First-principles data

Calculations on the ligand transfer F* + NbCl5 → Cl* + NbFCl4, which hands Cl to a top Si atom (originally bonded to 3 O and 1 F) on α-cristobalite SiO2(101) with 4.9 F per nm² (1.63 nm² cell) with transition-state theory on HSE06-D3(BJ)//r2SCAN+rVV10 (remark: r2SCAN+rVV10 missed its lab check on barriers; a higher saddle may lie on the way) yield a common logarithm of the reaction frequency per free site in s⁻¹ at 150 °C, gas supplied at 1 Torr of -8.0, a common logarithm of the reaction frequency per free site in s⁻¹ at 250 °C, gas supplied at 1 Torr of -6.5, a common logarithm of the reaction frequency per free site in s⁻¹ at 350 °C, gas supplied at 1 Torr of -5.5, a log10 of the rate constant (s⁻¹) from the adsorbed state at 150 °C of -1.1, a log10 of the rate constant (s⁻¹) from the adsorbed state at 250 °C of 1.3 and a log10 of the rate constant (s⁻¹) from the adsorbed state at 350 °C of 3.0. Calculations on the reaction Si2H6(g) → Si2H5* + H* (dissociative adsorption) at the two atoms of one dimer (bare Si and bare Si) on clean Si(001)-2×1, strained by −1.5% in its plane (2.29 nm² cell) with transition-state theory on r2SCAN+rVV10 (remark: this method missed its lab check on barriers) yield a log10 of the number of barrier crossings per second per free site from the gas at 1 Torr, 400 °C of 4.0, a log10 of the number of barrier crossings per second per free site from the gas at 1 Torr, 600 °C of 3.4, a log10 of the number of barrier crossings per second per free site from the gas at 1 Torr, 800 °C of 3.0, a log10 of the number of barrier crossings per second per free site from the gas at 1 Torr, 1000 °C of 2.8, a log10 of the rate constant in s⁻¹ from the adsorbed state at 400 °C of 10.3 and a log10 of the rate constant in s⁻¹ from the adsorbed state at 600 °C of 10.6.